First-principles data

Crystal & Symmetry & Case & Theory & Remark & Specific surface energy [J/m2] & measured \\
\hline
WTl$_2$Cl$_6$(111) surface & Fm$\bar{3}$m, cubic & 17.4 Å film & r²SCAN+SOC & doubtful: it includes the strain energy of another functional's geometry & 0.08 & - \\
WTaC(11$\bar{2}$0) surface & P3m1, trigonal & 7.7 Å film & DFT-PBEsol & - & 3.84 & - \\
Si$_2$C(010) surface & C222$_1$, orthorhombic & 3.7 Å film & DFT-r2SCAN & doubtful: it includes the strain energy of another functional's geometry & 1.03 & - \\
NiCoRu(100) surface & P2$_1$/m, monoclinic & 8.7 Å film & PET-OMat-S (machine-learned potential) & - & 2.63 & - \\
Cu$_2$As(001) surface & P4/nmm, tetragonal & 5.9 Å film & PET-OMat-S (machine-learned potential) & - & 0.63 & - \\
hexagonal GeO$_2$(0001) surface & - & 13.4 Å film & PW91 & - & 0.66 & - \\
Zr2NbN3 & Immm & (010) surface, 4.5 Å film & PET-OMat-S (machine-learned potential) & - & 1.13 & - \\
theta-Al$_2$O$_3$(100) surface & - & 11.6 Å film & PET-OMat-S (machine-learned potential) & - & 0.62 & Al2O3 (phase not stated): mean surface energy = 0.905 J/m² (polycrystal) \\
fcc Al(110) surface & - & 7.1 Å film & DFT-r2SCAN & doubtful: it includes the strain energy of another functional's geometry & 1.06 & Al (Fm-3m): mean surface energy = 0.98 J/m² (crystal-vapor) \\
Au$_2$S$_3$(010) surface & Fdd2, orthorhombic & 10.6 Å film & MACE-MPA-0 (machine-learned potential) & - & 0.38 & - \\
NbO$_2$(100) surface & C2/m, monoclinic & 18.4 Å film & DFT-r2SCAN & - & 1.51 & - \\
ordered Ga$_{0.4}$Al$_{0.6}$As$_{0.4}$Sb$_{0.6}$(010) surface & Cm, monoclinic & 6.4 Å film & PW91 & doubtful: it includes the strain energy of another functional's geometry & 0.61 & - \\
Al$_6$NbHf(010) surface & C2/m, monoclinic & 5.8 Å film & DFT-PBE & - & 1.88 & - \\
Al4N3F3 & C2 & (100) surface, 16.2 Å film & PET-MAD-S 1.6+D3(BJ) (machine-learned potential) & - & 2.17 & - \\
orthorhombic BaF$_2$(010) surface & - & 8.2 Å film & DFT-PBE & - & 0.42 & BaF2 (fluorite, Fm-3m): surface energy = 0.28 J/m² (controlled cleavage) \\
L12 Cu$_3$Au(111) surface & - & 6.4 Å film & EAM (force field) & - & 1.32 & - \\
hexagonal La$_2$O$_3$(001) surface & P$\bar{3}$m1, trigonal & 6.0 Å film & DFT-PBEsol & - & 0.77 & - \\
zinc-blende InSb(110) surface & - & 9.1 Å film & MACE-MPA-0+D3(BJ) (machine-learned potential) & - & 0.57 & - \\
anatase HfO$_2$(100) surface & - & 8.0 Å film & DFT-r2SCAN & - & 1.20 & - \\
NiCo$_2$Si$_6$(100) surface & I4/mmm, tetragonal & 7.5 Å film & SevenNet-l3i5 (machine-learned potential) & - & 1.49 & - \\
NiPtSi$_2$(100) surface & Pmn2$_1$, orthorhombic & 3.5 Å film & DFT-PBE & - & 1.53 & - \\
TiSi2-type TiGe$_2$(010) surface & - & 8.5 Å film & DFT-PBE & - & 1.25 & - \\
NiFe$_2$Co$_3$(110) surface & Pmm2, orthorhombic & 6.0 Å film & DFT-PBEsol & - & 2.48 & - \\
Al2NP & P3m1 & (11-20) surface, 10.5 Å film & DFT-r2SCAN & - & 0.26 & - \\